Calculated properties

[DFT (r2SCAN)] KTaO3 (potassium metatantalate) (Cmmm, orthorhombic), neutral O monovacancy (site 2 of 3), 40-atom simulation cell: avg. 1NN radial relaxation around the defect (+ outward, − inward) = 0.124 Å, maximum host-atom displacement = 0.124 Å
[AM05] Ni6Pt2Ge3Si5 (Pm, monoclinic), neutral Si monovacancy (site 4 of 5), relative to the pure elements, supercell of 32 atoms (remark: doubtful: it includes the strain energy of another functional's geometry): defect formation enthalpy ΔHf = 2.41 eV
[DFT (r2SCAN)] Ti6CN2 (P42/mnm, tetragonal), (001)-oriented surface, film thickness 9.1 Å: electron work function = 3.03 eV
[hybrid DFT (HSE06)] TaCuO3 (C2/m, monoclinic), substitutional vanadium impurity at the Ta site (site 1 of 2), doped with 12.5% vanadium: unit-cell parameter a = 9.516 Å, unit cell dimension b = 8.497 Å, c lattice constant = 6.871 Å, average distance from the impurity site to the 6 nearest atoms = 1.922 Å, change in average atomic volume = -1.740 %
[AM05] Sn2InPd3 (Cmcm, orthorhombic), (110)-oriented surface, film thickness 12.2 Å: density of states N(E) averaged over approximately EF ± 0.2 eV = 0.498 states/eV per atom
[hybrid DFT (HSE06)] AlGa2Ni3 (P4/mmm, tetragonal), (110)-oriented surface, film thickness 6.1 Å: density of states N(E) averaged over approximately EF ± 0.2 eV = 0.425 states/eV per atom
[MACE-MPA-0 (machine-learned potential)] Ga2Co2Ge (P-3m1, trigonal), substitutional Tl impurity at the Ga site, 1 of 12 replaced: energy of substitution = 1.61 eV
[TM] Al2PdMn (P4/mmm, tetragonal), (110)-oriented surface, film thickness 8.0 Å: total magnetic moment per atom = 0.71 μB/atom
[DFT (r2SCAN)] β-Mn-type Ag2Pd3S, neutral S-on-Pd antisite defect, 24-atom simulation cell: avg. 1NN radial relaxation around the defect (+ outward, − inward) = 0.045 Å, maximum host-atom displacement = 0.312 Å
[HSE03+SOC] Al2Pt2Ba (P4/nmm, tetragonal), (100)-oriented surface, film thickness 8.9 Å: electron work function = 3.31 eV
[rev-vdW-DF2] TaHfTe2Se2 (P2/m, monoclinic): theoretical band gap = 0.00 eV
[PBEsol+DMFT] Al2Mn2Y6PS13 (P1, triclinic) (remark: not the ground state): largest screened d-shell local moment in the paramagnetic phase = 4.495 Bohr magnetons, largest instantaneous d-shell magnetic moment = 4.554 Bohr magnetons
[DFT (r2SCAN)] NbTaSe8 (P422, tetragonal), (100)-oriented surface, film thickness 11.8 Å: surface energy σ = 0.11 J m⁻²
[hybrid DFT (HSE06)] Ti2NiO5 (Cmcm, orthorhombic), (001)-oriented surface, film thickness 9.8 Å: surface energy σ = 1.25 J m⁻²
[DFT (LDA)] Al3GaP3Sb (R3m, rhombohedral) (remark: doubtful: it includes the strain energy of another functional's geometry): ΔHf = -0.42 eV atom⁻¹
[DFT (r2SCAN)] GaIn3Sc2N6 (Pm, monoclinic), neutral Sc monovacancy (site 1 of 2), 24-atom simulation cell: net μ_spin per cell = 3 Bohr magnetons, largest local spin magnetic moment μ_spin = 0.525 Bohr magnetons
[MACE-MPA-0 (machine-learned potential)] Ag2YLaCa2Te6 (C2/m, monoclinic): polycrystalline transverse sound velocity = 1.621 km/s, Debye characteristic temperature from elastic data = 171.9 K
[hybrid DFT (HSE06)] BiTi11Mg6O30 (P1, triclinic): unit-cell parameter a = 7.038 Å, unit cell dimension b = 9.214 Å, c lattice constant = 9.253 Å
[DFT-PBEsol] Sr2TaNbN2O4 (I4): theoretical band gap = 1.13 eV
[DFT (r2SCAN)] ZrV2Ga4 (I4/mmm): density of states N(E) averaged over approximately EF ± 0.4 eV = 0.441 states/eV per atom
[DFT-PBEsol] Si2CGe (Fmm2, orthorhombic), (110)-oriented surface, film thickness 6.5 Å: surface energy σ = 1.20 J m⁻²
[MACE-MPA-0+D3(BJ) (machine-learned potential)] ZrGeSSe3 (Cmc21), Y substituting for Zr, 1 in 6: energy of substitution = -0.23 eV
[hybrid DFT (HSE06)] HfSi (Fm-3m): theoretical band gap = 0.00 eV
[PET-MAD-S 1.6+D3(BJ) (machine-learned potential)] Cd2Pb2SnS5 (Cm, monoclinic): volume = 23.4 Å3/atom